According to r2SCAN, rhombohedral MnFe₂Co₂ in R3̄m has a net magnetic moment μ of 2.51 μB/atom.
At the r2SCAN level, monoclinic La₄Fe₆O₁₅ (221̄) in Cm (remark: may be polar) shows a specific surface energy of 1.11 J/m^2.
According to r2SCAN, orthorhombic ZrTi₂N₄ in Cmcm has an enthalpy of formation of -1.73 eV/atom.
According to r2SCAN, Y4B3 in Pmma (remark: the magnetic order is undecided) has a maximum local moment m_max of 0.45 μ_B, a magnetization of 0.14 T, a magnitude of the spin polarization at the Fermi level of 2 % and an energy advantage of parallel spin alignment over the best alternative arrangement of 0.0 meV per magnetic atom.
At the r2SCAN level, Lu2WRu6Sn3 in Immm shows an enthalpy of formation of -0.41 eV/atom.
At the r2SCAN+rVV10 level, triclinic ZnGa₂SiS₆ in P1 shows a volume per atom of 20.8 Å^3/atom.
According to r2SCAN, LiScMg2Cr4Si4 in Pm has an enthalpy of formation of -0.21 eV/atom.
At the r2SCAN+U level, LiCoMnO4 in P4122 (remark: the magnetic order is undecided) shows a net magnetic moment μ of 0.43 μB/atom.
At the r2SCAN level, hexagonal PaOs₃B in P6₃/mmc shows a bulk modulus K of 269 GPa.
At the r2SCAN+rVV10 level, the (001) surface of KMgSb in P4/nmm shows a specific surface energy of 0.22 J/m^2.
At the r2SCAN level, trigonal MnInGaAlO₆ in P31m (remark: the magnetic order is undecided) shows a maximum local moment m_max of 2.99 μ_B, a magnetization of 0.15 T and an energy advantage of parallel spin alignment over the best alternative arrangement of -163 meV per magnetic atom.
At the r2SCAN+rVV10 level, monoclinic GdBi₃O₆ in C2/c shows a net magnetic moment μ of 0.00 μB/atom.
At the r2SCAN level, Ti2FeGa in Fm-3m shows a net magnetic moment μ of 0.20 μB/atom.
At the r2SCAN+U level, orthorhombic MnOs₂O₆ in Pbcn shows a volume per atom of 10.9 Å^3/atom.
At the r2SCAN level, the (111) surface of Mn2HgGa in P4/mmm shows an E_vac − EF of 4.18 eV.
At the HSE06 level, rhombohedral SrScAlTiO₆ in R3 shows a calculated E_gap of 5.09 eV.
At the r2SCAN level, monoclinic V₅CrGa₃N₃ in C2/m shows a net magnetic moment μ of 0.00 μB/atom.
According to r2SCAN, orthorhombic BaAg₄O₃ in Pbcn has a volume per atom of 17.9 Å^3/atom.
According to r2SCAN, orthorhombic ZrTi₂Ni₃As in Cmmm has a volume per atom of 14.6 Å^3/atom.
At the HSE06 level, hexagonal Cs₂Na₂Tc₂O₃(PO₄)₂ in P6₃/m shows a maximum local moment m_max of 1.47 μ_B and a magnetization of 0.00 T.
According to r2SCAN, Zr2B2N in R-3m has an enthalpy of formation of -1.40 eV/atom.
At the r2SCAN+rVV10 level, hexagonal Ca₂Y₃Bi₃ in P6₃/mcm shows a volume per atom of 29.4 Å^3/atom.
According to HSE06, hexagonal MnGeO₃ in P6₃/mmc has a calculated E_gap of 1.51 eV.
According to r2SCAN, trigonal MgSiF₆ in P3̄1c has a volume per atom of 10.3 Å^3/atom.